Sr4Mn2NCl9 in P-421m; r²SCAN+U+rVV10; shear modulus G: 16 GPa; modulus of elasticity in tension: 43 GPa
Cu3Co9O16 in P-4; r²SCAN+U; total magnetic moment per atom: 0.07 μ_B/atom
Bi2GeSe4 in R-3m; r²SCAN+D4; calculated smallest direct band-gap energy Eg,dir: 0.33 eV
Ca3ScAlSb4 in R3c; r²SCAN+rVV10; calculated band gap Eg: 0.31 eV